compound & symmetry & case & theory & remark & result \\
\hline
Ni3Pt4Pd & I4/mmm, tetragonal & under biaxial strain of +1% in the (110) plane & PBEsol+DMFT & - & largest lasting moment of a d shell in the paramagnet 0.422 μB; largest instantaneous moment of a d shell 1.074 μB; mass enhancement of the quasiparticles 1.592 \\
PdCa2H4 & I4/mmm, tetragonal & - & DFT (PBEsol) & - & volume 11.9 Å³ per atom \\
PrRbO2 & R-3m, rhombohedral & - & SevenNet-0 (machine-learned potential) & - & formation energy -2.56 eV per atom \\
Hg2Pb2SSe3 & P3m1, trigonal & - & PET-MAD-S 1.6 (machine-learned potential) & without LO-TO splitting & highest zone-center phonon 185 cm⁻¹ \\
AgLa4S7 & C2/m, monoclinic & +2.4% biaxial strain parallel to (010), zero out-of-plane strain & DFT (PBEsol) & doubtful: a missing or small moment may come from starting with too little spin, or none & density of states within about 0.4 eV of the Fermi level 0.060 states/eV per atom \\
ZnCd2MgTe4 & R3m, rhombohedral & R3m atomic arrangement with 30% mixed pairs & DFT (LDA) & doubtful: it includes the strain energy of another functional's geometry & formation energy -0.39 eV per atom \\
RbCrSe2O8 & P-3 & spins up-up-down & DFT (PBEsol) & - & largest spin moment on one atom 2.698 μB; energy relative to the parallel start -5.384 meV per Cr atom \\
Sn2CdNa6 & C2/m, monoclinic & under biaxial strain of -1% in the (100) plane & DFT (r2SCAN) & - & calculated band gap 0.00 eV \\
MoZr4N5 & R-3m, rhombohedral & - & BEEF-vdW & - & volume 11.8 Å³ per atom \\
HfHgCu2S3Se & Cm, monoclinic & - & DFT (r2SCAN) & doubtful & hole mass (harmonic mean over directions) 0.688 m_e \\
Cu2SrSe4 & I4_1/a, tetragonal & under biaxial strain of +1.2% in the (001) plane & DFT (PBEsol) & - & energy relative to the unstrained cell 0.651 meV/atom; mean in-plane stress, positive in tension 0.267 GPa \\
Sc5AgSe8 & I-4 & - & DFT (r2SCAN) & - & electron effective mass 1.06 electron masses \\